Simulation summary

r2SCAN+rVV10//rev-vdW-DF2 predicts that the surface reaction CO(ads) → C(ads) + O(ads) on Ru(0001) with CO preadsorbed at a coverage of 9.8 nm⁻² (cell cross-section 1.02 nm^2) (remark: not checked against measurements) has a reaction energy E_rxn, non-interacting separate adsorbates of 0.37 eV. RPBE//rev-vdW-DF2 predicts that surface decomposition of CH3CH(CH3)CH3* to CH3CH(CH2)CH3* + H* on the Al termination of RuAl(100) (remark: not checked against measurements) has a reaction energy E_rxn, non-interacting separate adsorbates of 0.25 eV. optB88-vdW//rev-vdW-DF2 gives the reaction CH3N(CH3)CH2CHN(CH3)CH3* → CH3N(CH3)CH2CN(CH3)CH3* + H* on Co(0001) (remark: not checked against measurements) a reaction energy E_rxn, non-interacting separate adsorbates of -0.15 eV. r2SCAN+rVV10 predicts that the etch step *AlBr2 + *Br → AlBr3(g) (the Al is an adatom, and takes Br from the terrace) on Al(111) with 3.6 Br per nm² on its terrace (1.10 nm² cell) (remark: not checked against measurements) has a net reaction energy after product desorption of 1.07 eV, an energy change of the surface reaction up to the adsorbed products, without desorption of -0.34 eV and an E_des of the gaseous product of 1.41 eV. r2SCAN+rVV10 gives the reaction O-H* + Si3H8 → O-SiH(SiH3)2* + H2 on amorphous SiO2 with 4.1 OH per nm² (1.45 nm² cell) (remark: not checked against measurements; one patch of a glass that a learned potential made; the slab has a lower form) a ΔE_rxn (separated reactants → adsorbed products) of -0.99 eV, a ΔE_rxn (separated reactants → separated products) of -0.95 eV and a by-product desorption energy of 0.04 eV. r2SCAN+rVV10//rev-vdW-DF2 gives NH(ads) + O(ads) → OH(ads) + N(ads) on Si-terminated tetragonal MoSi2(112) (remark: not checked against measurements; the surface itself rearranges) a reaction energy E_rxn, non-interacting separate adsorbates of -0.01 eV. optB88-vdW//r2SCAN+rVV10 predicts that the reaction N-H* + MoOCl4 → N-MoCl4(OH)* on AlN(0001), with NH2 on three in four of the top Al atoms and NH3 on the rest (1.00 nm² cell) (remark: not checked against measurements; other bonds change too; the polar slab has an unscreened field) has a reaction energy before product desorption, relative to the separated reactants, with the surface annealed of -0.71 eV. rev-vdW-DF2 predicts that the reaction SiHF* → SiH* + F* on Si-terminated C54-TiSi2(111) precovered with 17.6 Si per nm² (1.36 nm² cell) (remark: not checked against measurements; the surface itself rearranges; the layer rearranges into a lower form than its reference; an adsorbed state may be short-lived; the layer has a lower arrangement that the search missed; the search may have missed a lower arrangement of the layer) has a reaction energy E_rxn, non-interacting separate adsorbates of 0.16 eV. optB88-vdW//r2SCAN+rVV10 gives the reaction [C4H9S]* + HfCl4 → Cl* + [C4H9S]HfCl3* at a full inhibitor layer of butanethiol (bound by BuSH → C4H9S* + H*; 4.4 per nm²) on bare NiSi(010), in the setting Pnma, whose b is the shortest axis (1.13 nm² cell) (remark: not checked against measurements; other bonds change too; the slab has a lower form) a ΔE_rxn (separated reactants → adsorbed products) of -0.91 eV and a ΔE_rxn (separated reactants → separated products) of 1.40 eV. rev-vdW-DF2 gives CH3CH(ads) → CH3(ads) + CH(ads) on Cu(111) (remark: not checked against measurements) a reaction energy E_rxn, non-interacting separate adsorbates of 0.79 eV. r2SCAN+rVV10//rev-vdW-DF2 gives the reaction MoO(NH2)Cl2* → MoOCl2* + NH2* on Mo/N-terminated β-Mo2N(001) (remark: this method puts whole depositions too far uphill) a reaction energy E_rxn, non-interacting separate adsorbates of 0.86 eV. optB88-vdW//rev-vdW-DF2 predicts that the reaction H2* + Br* → HBr* + H* on Al-terminated Al3Ti(110) (remark: not checked against measurements) has a reaction energy E_rxn, non-interacting separate adsorbates of 1.22 eV. optB88-vdW//rev-vdW-DF2 gives the reaction SiH2* → SiH* + H* on Si-terminated tetragonal WSi2(112) (remark: not checked against measurements) a reaction energy E_rxn, non-interacting separate adsorbates of -0.20 eV. optB88-vdW//r2SCAN+rVV10 gives the reaction [C2H5O]* + MoO2Cl2 → Cl* + [C2H5O]MoO2Cl at a full inhibitor layer of ethanol (bound by EtOH + OH* → C2H5O* + H2O; 4.7 per nm²) on amorphous Ta2O5 with 4.7 OH per nm² (1.27 nm² cell) (remark: not checked against measurements; one patch of a glass that a learned potential made; the slab has a lower form) a ΔE_rxn (separated reactants → separated products) of 0.16 eV. optB88-vdW//rev-vdW-DF2 gives IrI(ad) → Ir(ad) + I(ad) on IrSi(011) (Si termination, b < a < c) (remark: this method puts whole depositions too far uphill) a reaction energy E_rxn, non-interacting separate adsorbates of 0.51 eV. r2SCAN+rVV10//rev-vdW-DF2 predicts that the reaction BCl* → B* + Cl* on Ir(111) (remark: not checked against measurements) has a reaction energy E_rxn, non-interacting separate adsorbates of 0.45 eV. HSE06-D3(BJ)//r2SCAN+rVV10 gives the reaction Ge2H6(g) → GeH3* + GeH3* (dissociative adsorption) at the two atoms of the upper terrace's last dimer (bare Si and bare Si) on otherwise H-terminated Si(001)-(2×1) with rebonded SB steps (periodic surface cell, 4.73 nm²) (remark: not checked against measurements; other bonds change too; the product isn't quite the equation's) a product energy referenced to the separated reactants of -1.39 eV. r2SCAN+rVV10//rev-vdW-DF2 predicts that the reaction Mo(N(CH3)2)2* + O* → Mo(CH3NCH2)(N(CH3)2)* + OH* on Mo(111) (remark: this method puts whole depositions too far uphill) has a reaction energy E_rxn, non-interacting separate adsorbates of 0.36 eV. RPBE//rev-vdW-DF2 gives the Langmuir–Hinshelwood step RhCl3* + AlH2* → AlH2Cl* + RhCl2* on Rh(111) (remark: this method puts whole depositions too far uphill; a bond is so stretched that an adsorbate may be little more than its pieces) a reaction energy E_rxn, non-interacting separate adsorbates of -1.22 eV. RPBE//rev-vdW-DF2 predicts that I loss from Al(CH3)2ClI* to give Al(CH3)2Cl* and I* on the Al-terminated (001) facet of θ-CuAl2 already covered by 8.2 Cl adatoms per nm² (cell cross-section 1.46 nm^2) (remark: this method puts whole depositions too far uphill; the surface itself rearranges; the layer rearranges into a higher form than its reference, and a lower one may exist) has a reaction energy E_rxn, non-interacting separate adsorbates of -0.35 eV. rev-vdW-DF2 predicts that the surface reaction CH3CH(CH3)NCHCNC(CH3)CH3_ads → CH3CH(CH3)NCHCNC(CH2)CH3_ads + H_ads on single-crystal Ni(111) (remark: not checked against measurements) has a reaction energy E_rxn, non-interacting separate adsorbates of 0.05 eV. optB88-vdW//rev-vdW-DF2 predicts that Ta(NH)F* dissociation into TaF* + NH* on the nitrogen-terminated (10-11) surface of ε-TaN (remark: this method puts whole depositions too far uphill) has a reaction energy E_rxn, non-interacting separate adsorbates of 0.24 eV. RPBE//rev-vdW-DF2 gives the decomposition of adsorbed SiHOC(CH3)(CHC(CH3)(O)) to adsorbed acetylacetonate and adsorbed SiH on the silicon-terminated (111) surface of NiSi2 (acac: acetylacetonate) (remark: not checked against measurements) a reaction energy E_rxn, non-interacting separate adsorbates of 0.39 eV. PBE0-D3(BJ) on r2SCAN+rVV10 geometries gives the reaction Si-O + H2O → Si-OH + H-O of one molecule with one Si-O bond in amorphous Na2Si2O5 (at one 1.58 Å bond picked as typical, with the attacked Si bonded to 4 O, and the leaving O to 1 Si and 3 Na at angles of 92°, 108° and 132° to the bond) (remark: the same calculation in r2SCAN+rVV10 missed its lab check on reaction energies; a learned potential made the glass; other bonds change too; the search is unsure in glasses with a metal; the attacked bond doesn't fully break) a reaction energy relative to the gas-phase molecule and the pristine glass (negative = exothermic) of 0.08 eV.